Computed values

disordered RuO2 layer on Ru(0001), with 3.8 OH per nm² (a model of ruthenium's native oxide), carrying the product of O-H* + MoOF4 → O-MoOF3* + HF, H2 adsorbed, 1.57 nm² surface unit cell / transition-state theory on optB88-vdW//r2SCAN+rVV10 (remark: not checked against measurements; its electronic state is in doubt; one patch of a glass that a learned potential made) / Arrhenius desorption activation energy of the intact molecule at 250 °C: 0.03 eV / log10 of the rate constant for non-dissociative desorption in s⁻¹ at 150 °C: 12.3 / log10 of the rate constant for non-dissociative desorption in s⁻¹ at 250 °C: 12.4 / log10 of the rate constant for non-dissociative desorption in s⁻¹ at 350 °C: 12.4 / log10 of the rate constant for non-dissociative desorption in s⁻¹ at 450 °C: 12.4
amorphous Al₂O₃ with 7.2×10¹⁴ OH/cm², WCl5 adsorbed on a full inhibitor layer of bis(dimethylamino)dimethylsilane (bound by SiMe2(NMe2)2 + H* → SiC4H12N* + C2H7N; 1.8 per nm²), 1.11 nm² surface unit cell / transition-state theory on optB88-vdW//r2SCAN+rVV10 (remark: not checked against measurements; it binds more strongly between the inhibitors; one patch of a glass that a learned potential made; rates may be too high at low temperature; the slab has a lower form; with estimated vibrations) / Arrhenius desorption activation energy of the intact molecule at 400 °C: 1.03 eV / log10 of the rate constant for non-dissociative desorption in s⁻¹ at 250 °C: 8.7 / log10 of the rate constant for non-dissociative desorption in s⁻¹ at 400 °C: 11.0 / log10 of the rate constant for non-dissociative desorption in s⁻¹ at 550 °C: 12.4